First-principles data

a-HfO2 with an OH site density of 6.7 sites/nm², reaction [C4H9O3P]H* + HfCp(NMe2)3 → [C4H9O3P]Hf(C5H5)(NMe2)2* + HNMe2 (HfCp(NMe2)3 = (cyclopentadienyl)tris(dimethylamido)hafnium) at a full inhibitor layer of butylphosphonic acid (bound by BuPO3H2 + OH* → PC4H10O3* + H2O; 3.3 per nm²), less one molecule per cell,, 1.19 nm² cell, gas at 10 Pa; transition-state theory on HSE06-D3(BJ)//r²SCAN+rVV10 (remark: not checked against measurements; from a constrained structure, not a true saddle; one patch of a glass that a learned potential made; with estimated vibrations); log10 of the net rate per site in s⁻¹, ignoring competing reactions (150 °C) 1.1; log10 of the net rate per site in s⁻¹, ignoring competing reactions (250 °C) -0.4; log10 of the net rate per site in s⁻¹, ignoring competing reactions (350 °C) -1.5
reaction cyclo[C(CH3)CH2CH2CHCH]* → MeCpH* + H* on Ir(211), MeCpH: 1-methylcyclopentadiene; rev-vdW-DF2; C-H distance in the transition state (breaking bond) 1.40 Å; magnitude of the transition state's imaginary frequency (rigid slab) 573 cm-1; net Bader charge on the adsorbate in the transition state 0.02 e; zero-point correction to the forward barrier -0.13 eV
Li-Y co-doped wurtzite ZnO with 4.17% Li and 4.17% Y on the cation sites, stress-free, one quasi-random Zn44Li2Y2O48 cell; r²SCAN+rVV10 (remark: not checked against measurements); lattice constant a 3.248 Å; lattice constant c 5.183 Å
Cl/Si(100)-(2×1) with Cl-Si-Si-Cl dimers, etch step (*Si)2(*SiCl)SiCl → the surface without it + SiCl2(g) (SiCl2 leaving, with its neighbour's Cl; biaxially strained by -2%), 1.14 nm² cell; r²SCAN+rVV10; zero-point correction to the activation barrier -0.13 eV
missing O atom with N added, near the boundary of amorphous HfO2 on amorphous InGaZn4O7, 6.7 Å into the amorphous InGaZn4O7 from interface 1; HISS (remark: one site in one model; a lower structure may be missing; not checked against measurements); binding energy (positive if bound) relative to a free N atom (Fermi level at the CBM of amorphous InGaZn4O7) 4.99 eV
AlN (P6_3mc), wurtzite structure, in shear on (10-10) along [0001], other stresses relaxed; HSE06 on r²SCAN geometries (remark: the same calculation in r2SCAN missed its lab check; in r2SCAN an instability sets in before the peak); ideal shear strength (estimated at r2SCAN's peak strain) 30.0 GPa
atomic H adlayer on Ru(10-11), 0.93 nm² cell; RPBE//rev-vdW-DF2; mean formation energy per adsorbate (17.3 per nm², against H2(g)) -0.34 eV; mean formation energy per adsorbate (22.7 per nm², against H2(g)) -0.26 eV; mean formation energy per adsorbate (23.8 per nm², against H2(g)) -0.25 eV
ZrO2 in the monoclinic P21/c phase with cation-site fractions of 3.12% Y and 3.12% Ga and a compensating O-site vacancy fraction of 1.56%, stress-free, one quasi-random Zr30YGaO63 cell; r²SCAN+rVV10 (remark: not checked against measurements); mean optical permittivity 4.80